Simulation summary

amorphous In-Ga-Zn oxide (In:Ga:Zn = 3:1:2), In atom (bonded to 6 O; 3.56 Å from the defect) at an O vacancy (charge 0; the missing O was bonded to 3 In and 1 Zn; nearest metals Zn at 1.5 Å, In at 2.0 Å, In at 2.4 Å, In at 2.7 Å and In at 3.4 Å)
functional: LAK on r2SCAN geometries
remark: such values missed their lab check, which had only other elements; a learned potential made the glass; includes a lasting rearrangement of the glass
QCC C_Q for In-115: -90 MHz

am-In2O3, In atom (bonded to 5 O; to 6 O without the defect; 3.03 Å from the defect) at an O vacancy (charge +2; the missing O was bonded to 4 In; nearest metals In at 1.9 Å, In at 2.3 Å, In at 2.6 Å, In at 2.8 Å and In at 3.0 Å)
functional: HSE06 on r2SCAN geometries
remark: such values missed their lab check, which had only other elements; a learned potential made the glass
QCC C_Q for In-115: 199 MHz

amorphous In-Ga-Zn oxide (In:Ga:Zn = 2:1:2), In atom (bonded to 6 O; 3.94 Å from the defect) at interstitial H (charge -1; as H on metal; nearest metals In at 1.9 Å, In at 2.0 Å, Zn at 3.1 Å, Zn at 3.2 Å and In at 3.3 Å)
functional: DFT-r2SCAN
remark: such values missed their lab check, which had only other elements; a learned potential made the glass; the structure isn't a minimum in HSE06; usually not the lowest form at this charge
QCC C_Q for In-115: -214 MHz
quadrupolar asymmetry parameter ηQ: 0.26

a-InGaZnO4 (cooling rate 3 K/ps), In atom (bonded to 6 O; 3.75 Å from the defect) at interstitial H (charge -1; as H on metal; nearest metals Zn at 1.7 Å, Zn at 1.9 Å, In at 2.2 Å, Ga at 2.7 Å and Ga at 3.1 Å)
functional: DFT-r2SCAN
remark: such values missed their lab check, which had only other elements; a learned potential made the glass; usually not the lowest form at this charge; includes a lasting rearrangement of the glass
QCC C_Q for In-115: 158 MHz
quadrupolar asymmetry parameter ηQ: 0.44

amorphous In-Ga oxide (In:Ga = 1:2), In atom (bonded to 5 O; 3.28 Å from the defect) at an O vacancy holding two H (charge 0; as two H on metals; the missing O was bonded to 4 Ga; nearest metals Ga at 1.6 Å, Ga at 2.1 Å, Ga at 2.3 Å, Ga at 2.3 Å and Ga at 3.2 Å)
functional: LAK on r2SCAN geometries
remark: such values missed their lab check, which had only other elements; a learned potential made the glass
QCC C_Q for In-115: 153 MHz

amorphous In-Ga-Zn oxide (In:Ga:Zn = 4:1:1), In atom (bonded to 7 O at 2.05 to 2.55 Å), defect-free, quenched sample 3
functional: HSE06 on r2SCAN geometries
remark: such values missed their lab check, which had only other elements; a learned potential made the glass
QCC C_Q for In-115: -342 MHz

amorphous indium-gallium oxide (1:5 In:Ga), In atom (bonded to 5 O; 3.53 Å from the defect) at an O vacancy (charge +2; the missing O was bonded to 4 Ga; nearest metals Ga at 2.2 Å, Ga at 2.2 Å, Ga at 2.5 Å, Ga at 2.7 Å and Ga at 3.5 Å)
functional: HSE06 on r2SCAN geometries
remark: such values missed their lab check, which had only other elements; a learned potential made the glass
QCC C_Q for In-115: 298 MHz

non-crystalline In–Ga–Zn oxide with [In]:[Ga]:[Zn] = 2:2:1, In atom (bonded to 4 O at 2.02 to 2.12 Å), quenched structure 3, no defects
functional: HSE06 on r2SCAN geometries
remark: such values missed their lab check, which had only other elements; a learned potential made the glass
QCC C_Q for In-115: 366 MHz

amorphous indium-zinc oxide (1:1 In:Zn), In atom (bonded to 6 O at 2.05 to 2.26 Å), quenched structure 4, no defects
functional: r2SCAN with semicore states
remark: such values missed their lab check, which had only other elements; a learned potential made the glass
QCC C_Q for In-115: -202 MHz

amorphous In-Ga-Zn oxide (In:Ga:Zn = 10:1:1), In atom (bonded to 6 O; 3.70 Å from the defect) at interstitial H (charge -1; as H on metal; nearest metals In at 1.8 Å, In at 2.1 Å, In at 2.8 Å, In at 2.8 Å and In at 2.8 Å)
functional: HSE06 on r2SCAN geometries
remark: such values missed their lab check, which had only other elements; a learned potential made the glass; usually not the lowest form at this charge
QCC C_Q for In-115: 194 MHz

amorphous In-Ga-Zn oxide (In:Ga:Zn = 5:1:6), In atom (bonded to 5 O; 3.15 Å from the defect) at interstitial H (charge -1; as a hydroxyl; nearest metals Zn at 2.4 Å, Zn at 2.5 Å, In at 2.6 Å, In at 2.6 Å and In at 3.1 Å)
functional: DFT-r2SCAN
remark: such values missed their lab check, which had only other elements; a learned potential made the glass; it may ionize in a larger cell; metals trap two of the electrons, and in HSE06 such forms are almost never as stable as charge +1; includes a lasting rearrangement of the glass; the sign means little, as η is near 1
QCC C_Q for In-115: -130 MHz
quadrupolar asymmetry parameter ηQ: 0.93

amorphous In-Ga-Zn oxide (In:Ga:Zn = 4:2:3), In atom (bonded to 6 O; 2.65 Å from the defect) at interstitial H (charge -1; as a hydroxyl; nearest metals In at 2.3 Å, In at 2.5 Å, Zn at 2.5 Å, In at 2.6 Å and In at 2.8 Å)
functional: LAK on r2SCAN geometries
remark: such values missed their lab check, which had only other elements; a learned potential made the glass; metals trap two of the electrons, and in HSE06 such forms are almost never as stable as charge +1
QCC C_Q for In-115: -163 MHz

non-crystalline In–Ga–Zn oxide with [In]:[Ga]:[Zn] = 1:1:2, In atom (with a share of the trapped electrons; neighbours O at 2.16, 2.19, 2.30, 2.56 and 2.57 Å; nearest metal Zn at 2.77 Å; 2.01 Å from the defect) at an O vacancy (charge 0; the missing O was bonded to 2 In and 2 Zn; nearest metals Zn at 1.7 Å, In at 2.0 Å, In at 2.1 Å, Zn at 2.4 Å and In at 3.2 Å)
functional: HSE06 on r2SCAN geometries
remark: such values missed their lab check, which had only other elements; a learned potential made the glass
QCC C_Q for In-115: -321 MHz
quadrupolar asymmetry parameter ηQ: 0.53

non-crystalline In–Ga–Zn oxide with [In]:[Ga]:[Zn] = 1:2:1, In atom (bonded to 5 O at 2.09 to 2.39 Å), quenched structure 2, no defects
functional: DFT-r2SCAN
remark: such values missed their lab check, which had only other elements; a learned potential made the glass
QCC C_Q for In-115: -212 MHz
quadrupolar asymmetry parameter ηQ: 0.54

amorphous indium-gallium oxide (3:1 In:Ga), In atom (bonded to 5 O at 2.04 to 2.25 Å) (the lower in coupling of 2 such), quenched structure 1, no defects
functional: HSE06 on r2SCAN geometries
remark: such values missed their lab check, which had only other elements; a learned potential made the glass; the sign means little, as η is near 1
QCC C_Q for In-115: 233 MHz

amorphous indium-zinc oxide (1:3 In:Zn), In atom (bonded to 5 O at 2.13 to 2.22 Å), quenched structure 1, no defects
functional: DFT-r2SCAN
remark: such values missed their lab check, which had only other elements; a learned potential made the glass
QCC C_Q for In-115: 205 MHz
quadrupolar asymmetry parameter ηQ: 0.39